Computed values

We ran HSE06 hybrid DFT on Si on Te's site in Mg3CdTe4 (P-43m) (an ordered alloy) and found that its nearest-neighbour Si–Te distance, charge state +4 is 2.65 angstrom, its displacement of Si from the lattice site in charge state +4 is 2.41 angstrom, its nearest-neighbour Si–Cd distance, charge state +2 is 2.48 angstrom, its displacement of Si from the lattice site in charge state +2 is 2.33 angstrom, its nearest-neighbour Si–Cd distance, charge state 0 is 2.58 angstrom and its displacement of Si from the lattice site in charge state 0 is 0.10 angstrom.